DFT results

We ran transition-state theory with Eckart tunneling on r2SCAN-D4//ωB97X-D3(BJ) on Al(CH3CH(CH3)O)(CH3)2(g) + HBr(g) → Al(CH3CH(CH3)O)(CH3)Br(g) + CH4(g) (remark: the same calculation in ωB97M-V missed its lab check on rates) and found that its log10 of the high-pressure-limit rate constant (cm³ molecule⁻¹ s⁻¹) at 100 °C is -12.8, its log10 of the high-pressure-limit rate constant (cm³ molecule⁻¹ s⁻¹) at 200 °C is -12.9, its log10 of the high-pressure-limit rate constant (cm³ molecule⁻¹ s⁻¹) at 300 °C is -13.0 and its log10 of the high-pressure-limit rate constant (cm³ molecule⁻¹ s⁻¹) at 400 °C is -13.1.